[a collision-limit estimate on PBE0-D3(BJ) with Lindemann falloff] gas-phase reaction HfCl4 → HfCl3 + Cl (remark: not checked against measurements): log10 of an upper bound on the rate constant in s⁻¹ (300 °C, in 100 Pa of N2) = -28.4
[transition-state theory on rev-vdW-DF2//r2SCAN+rVV10] a-HfO₂ with an OH site density of 6.7 sites/nm², HfI4 adsorbed on a full inhibitor layer of (dimethylamino)trimethylsilane (bound by SiMe3(NMe2) + H* → SiC3H9* + C2H7N; 2.5 per nm²), surface cell area 1.19 nm², p = 10 Pa (remark: not checked against measurements; one patch of a glass that a learned potential made; with estimated vibrations): log10 of the equilibrium fractional coverage by the intact molecule, ignoring reactions (250 °C) = -9.6
[ωB97X-D3(BJ)] gaseous ZrCl4(OMe2)⁺, doublet, cation of: tetrachloro(dimethyl ether)zirconium: Hirshfeld charge on the Zr atom = 0.65 e, least positive Hirshfeld charge on one Cl atom = -0.08 e, most positive Hirshfeld charge on one Cl atom = 0.07 e, Hirshfeld charge on the dimethyl ether ligand = 0.43 e, Hirshfeld spin population on the Zr atom = 0.01, lowest Hirshfeld spin population on one Cl atom = 0.00
[PBEsol] B-substituted Al₀.₆₇Sc₀.₃₃N in the layered hexagonal phase, kept flat, with B at 16.7% cation-site occupancy, lattice-matched in plane to wurtzite (0001), biaxially strained by +2%, one SQS supercell (Al₂₄Sc₁₆B₈N₄₈) (remark: not checked against measurements): energy relative to the wurtzite film = 189.7 meV per formula unit
[HSE06 on r2SCAN geometries] a-In₂O₃, O atom (bonded to 3 In; 3.05 Å from the defect) at an O vacancy (charge 0; the missing O was bonded to 3 In; nearest metals In at 1.7 Å, In at 2.0 Å, In at 2.6 Å, In at 3.8 Å and In at 3.8 Å) (remark: such values missed their lab check; a learned potential made the glass; it may ionize in a larger cell): quadrupole coupling C_Q of ¹⁷O = 6.13 MHz
[ωB97X-D3(BJ)] gaseous Al(CF3)2⁻, singlet, anion of: bis(trifluoromethyl)aluminium: Al-C distance (center to ligand) = 2.133 Å, C-Al-C angle = 91 degrees
[r2SCAN+rVV10] vacancy-compensated Ca-doped zinc-blende Al₀.₆₇Sc₀.₃₃N (6.25% of cation sites substituted, 2.08% of N sites vacant), no applied stress, one SQS realization with cell contents Al₂₉Sc₁₆Ca₃N₄₇ (remark: not checked against measurements): energy relative to the wurtzite phase = 138.6 meV per formula unit
[scalar-relativistic r2SCAN] an isolated pair of neutral Tc and I atoms, lowest electronic state found, relative to the separate atoms (remark: not checked against measurements): interaction energy (0.35 Å apart) = 8708.5 eV, interaction energy (0.4 Å apart) = 5998.8 eV, interaction energy (0.45 Å apart) = 4326.4 eV, interaction energy (0.5 Å apart) = 3220.2 eV, interaction energy (0.6 Å apart) = 1845.4 eV, interaction energy (0.7 Å apart) = 1066.3 eV
[rev-vdW-DF2] reaction cyclo[CH(Si)CHCHCHCH]* → (Cp)* + Si* on Sc/Si-terminated ScSi(010) (axes c < a < b) (remark: not checked against measurements; the program warned about an electronic state): reaction energy (each species adsorbed separately) = -1.38 eV
[r2SCAN] a regular Si-O bond near the interface of SiO2 on Si0.75Ge0.25(001) strained to Si, 0.6 Å into the Si0.75Ge0.25 from interface 1, total charge 0, reaction: Si-O + H2O → Si-OH + H-O (remark: one path at one site in one model; the products have a lower arrangement; not checked against measurements): energy of the final state relative to the neutral site alone and H2O in the gas = 1.36 eV
[ωB97M-V/SMD//B3LYP-D4] aqueous Ga-N scission with HF as the etching species (Ga(OH)₂(H₂O)-NH₂ cluster for GaN), 3 added explicit waters, c(etchant) = 1 mol/L, via initial addition of the new group to the metal (remark: this method missed its lab check; includes the metal's uptake of water; the metal may hold too few waters): electronic energy of the reactant complex relative to the separated reactants = -47.4 kJ/mol, electronic energy of the first transition state relative to the separated reactants (Ga-F forms and 3 H transfers) = -37.7 kJ/mol, electronic energy of the intermediate relative to the separated reactants (with the bond whole and a new group other than water on the metal) = -75.0 kJ/mol, electronic energy of the second transition state relative to the separated reactants (Ga-N breaks) = -29.2 kJ/mol, electronic energy of the product complex relative to the separated reactants = -79.0 kJ/mol
[r2SCAN+rVV10] clean Si(100)-p(2×2) with buckled dimers, surface Si atom (bonded to 3 Si, and to Pt of the adsorbate; 0.3 Å below the adsorbate-free surface's top heavy atom) beside reacted Pt(MeCp)Me3 (split into C8H13Pt (on Si) and CH3 (on Si)), 0.85 nm⁻² coverage (remark: other products may be lower): shortest bond length Si-Si = 2.34 Å, longest bond length Si-Si = 2.43 Å, bond length Si-Pt (to the adsorbate) = 2.37 Å
[HSE06 ΔSCF] SiO2 on the polar faces of 4H-SiC, mean line of the regular Si atoms inside the amorphous SiO2 in a stack (remark: one small model of the interface; the frozen core made Si's shifts 12% too large in test molecules; includes this model's interface dipole): core-level Si 2p binding-energy shift (relative to the mean line inside the 4H-SiC) = 2.51 eV
[LDA] monoclinic (P21/c) ZrO2 with Al on 12.5% of the cation sites and Nb on 12.5% of the cation sites, stress-free, one quasi-random Zr24Al4Nb4O64 cell (remark: not checked against measurements): mean optical permittivity = 5.35
[DD-r2SCAN] zinc-blende ZnS (F-43m, no. 216), Ge substituting for Zn, global-minimum configuration found for each charge state (remark: not checked against measurements): isotropic principal value of the elastic dipole (positive if it expands the crystal) (charge 0) = 7.1 eV
[r2SCAN] amorphous InGaO_x (In/Ga = 1/1), Ga atom (bonded to 4 O; 3.72 Å from the defect) at an O vacancy (charge 0; the missing O was bonded to 1 In and 2 Ga; nearest metals Ga at 1.6 Å, In at 2.2 Å, Ga at 3.1 Å, Ga at 3.7 Å and In at 3.8 Å) (remark: such values missed their lab check; a learned potential made the glass): quadrupole coupling C_Q of ⁷¹Ga = -22.4 MHz, field-gradient asymmetry η = 0.57
[r2SCAN] amorphous In-Ga-Zn oxide (In:Ga:Zn = 1:2:1), Ga atom (bonded to 4 O; 3.56 Å from the defect) at interstitial H (charge -1; as H on metal; nearest metals Zn at 1.6 Å, In at 2.2 Å, Ga at 2.2 Å, Ga at 3.3 Å and Zn at 3.6 Å) (remark: not checked against measurements; a learned potential made the glass; usually not the lowest form at this charge; includes a lasting rearrangement of the glass; without the cell's charged background, about 0.2 eV higher per unit of positive charge; with the core hole its sign may differ): initial-state Ga 1s binding-energy shift (relative to its element's mean in the defect-free film) = 0.01 eV, initial-state Ga 1s binding-energy shift (relative to the same atom without the defect) = 0.34 eV
[r2SCAN+rVV10] initially clean α-Al₂O₃(0001) slab in which 5.1 oxygen atoms per nm² have each been exchanged for 2 Cl, simulation cell with a 1.37 nm² cross-section parallel to the surface (remark: a rebuilt layer, which a real surface needn't reach): shift of the vacuum level from the unmodified surface (against the potential deep in the slab) = 3.25 eV
[r2SCAN] amorphous InGaZnO4 of low density (5.53 g/cm³), O vacancy (charge +1; the missing O was bonded to 3 In and 1 Ga; nearest metals In at 1.7 Å, Ga at 2.0 Å, In at 2.5 Å, In at 2.5 Å and Zn at 3.3 Å) (remark: not checked against measurements; a learned potential made the glass; this form is never the stable one in HSE06): standard deviation of the whole ESR pattern from In, Ga and H hyperfine splittings = 186.7 mT, standard deviation of the whole ESR pattern from In, Ga and H hyperfine splittings (without the nucleus that adds most) = 33.2 mT, participation ratio of the spin (as a share of a cell of about 170 atoms) = 0.064
[PBEsol + defect scattering theory] scandium trialuminide (Pm-3m, no. 221), Ag substituting for Al (remark: not checked against measurements): residual resistivity in the dilute limit = 5.68 μΩ cm per at.%
[ωB97X-D3(BJ)] gaseous AlH2(AsH3), name: (arsine)dihydridoaluminium: zero-point energy = 1.009 eV, lowest harmonic wavenumber = 139 cm-1, highest harmonic wavenumber = 2344 cm-1
[ωB97M-V//ωB97X-D3(BJ)] gas-phase ion-pair formation e⁻ + MoCpF → MoF⁺ + Cp⁻ + e⁻ (remark: not checked against measurements): thermochemical threshold energy at 0 K = 10.10 eV
[ωB97M(2)//PBE0-D3(BJ)] gas-phase reaction Ti(OMe)4 + SiH4 → TiH(OMe)3 + SiH3(OMe) (remark: not checked against measurements): reaction enthalpy at 298 K = 63.2 kJ/mol
[r2SCAN+rVV10] Ru(EtCp)2 adsorbed on fluorinated monoclinic ZrO2(-111), with 18.0 F per nm², associative (non-dissociative) adsorption at 0.75 nm⁻² (remark: the surface is metastable, as it has a lower form): deformation energy of the surface = 0.06 eV, deformation energy of the adsorbate = 0.01 eV, interaction energy of the deformed adsorbate and surface = -0.84 eV, nonlocal dispersion term of the adsorption energy = -0.54 eV